Calculated properties

Formula  Space group  System  Theory  Remark  Result
ordered Tl₂S₀.₅Se₀.₅  C2/m  -  r2SCAN+rVV10  -  Debye temperature derived from elastic moduli 113.6 K
HfGaAl2  I4/mmm  -  PET-OMat-S (machine-learned potential)  without LO-TO splitting  highest optical phonon frequency at Γ 305 cm^-1
Cs₂Pb₂STe₂  C2/m  -  vdW-DF3-opt2  -  formation energy per atom -0.75 eV atom⁻¹
IrAg₅  Cmmm  -  r2SCAN+SOC  -  formation energy per atom 0.26 eV atom⁻¹
Cs₂K₃NaH₄F₂  C2  -  PET-MAD-S 1.6+D3(BJ) (machine-learned potential)  -  atomic volume 22.6 Å^3/atom
Ba₃Sb₂O₈  R-3m  (0001)-plane biaxial strain: +2.4%  HSE06+BSE  -  lowest direct exciton binding energy 0.737 eV; spectral position of the lowest-energy bright exciton 4.099 eV; 589 nm refractive index with excitonic contributions included 1.955
Sr₃Sc₂O₆  I4/mmm  -  rVV10  -  calculated direct band gap 2.478 eV
dimanganese nitride  P6₃/mmc  (0001)-plane biaxial strain: +3.6%  PBEsol  -  lowest Γ-point phonon frequency excluding acoustic modes (imaginary reported as negative) 168.1 cm^-1
AgCu4In  F-43m  -  SevenNet-0 (machine-learned potential)  -  longitudinal acoustic velocity (polycrystalline average) 4.095 km s⁻¹; polycrystalline transverse sound velocity 1.733 km s⁻¹; Debye temperature derived from elastic moduli 239.6 K
Ti₂V₃Ni  R-3m  -  r2SCAN+rVV10  -  atomic volume 14.0 Å^3/atom
Ge₇S₅Se₂  R-3m  -  r2SCAN  -  calculated VBM–CBM gap 0.00 eV
TaRh  P2₁/m  -  LDA  -  mean density of states in a window of roughly ±0.2 eV centred on EF 0.670 states/eV per atom; Fermi-surface average of vF 4.712 10⁵ m/s
Zr6AuAg  Pm-3  -  PBEsol  -  bulk resistivity at room temperature 55.3 micro-ohm cm
Cu₂FeI₄  I-42m  -  HSE06  -  atomic volume 33.0 Å^3/atom
Hg6SSe5  P3m1  -  PBEsol  -  atomic volume 28.3 Å^3/atom
CdRhPdZn  F-43m  -  HSE06  without LO-TO splitting  highest optical phonon frequency at Γ 195 cm^-1
hexagonal Sb2Te  P-3m1  -0.8% uniaxial strain along [1-100]  r2SCAN+D3(BJ)  -  mean density of states in a window of roughly ±0.2 eV centred on EF 0.073 states/eV per atom; strain energy 0.318 meV per atom; tension-positive uniaxial stress -0.379 GPa
Ni₅Cu  P4/mmm  -  HSE06  -  lowest Γ-point phonon frequency excluding acoustic modes (imaginary reported as negative) 102.8 cm^-1
α-Zr₂N₂S  -  -  r2SCAN  without LO-TO splitting  highest optical phonon frequency at Γ 590 cm^-1
Al₄Te₃SeAt₄  P1  external pressure of 2 GPa  rVV10  -  lowest Γ-point phonon frequency excluding acoustic modes (imaginary reported as negative) 28.61 cm^-1
GaAl₂PAs₂  I-4m2  -  GW (G0W0 from PBE)  -  calculated direct band gap 2.165 eV
Sc₃AuO₆  P-1  -  PBEsol  -  hole conductivity effective mass (directional harmonic mean) 1.687 mₑ; isotropic shear modulus μ (Hill approximation) 76.73 GPa; polycrystalline Young's modulus (Hill) 201.2 GPa; Voigt-Reuss-Hill Poisson ratio ν_VRH 0.311; longitudinal acoustic velocity (polycrystalline average) 6.670 km s⁻¹; polycrystalline transverse sound velocity 3.494 km s⁻¹
Cd₂InN  P6₃/mmc  -  PET-MAD-S 1.6 (machine-learned potential)  -  atomic volume 18.5 Å^3/atom
GaAsS4  I-4  at 1.5 GPa  r2SCAN0  -  calculated direct band gap 4.163 eV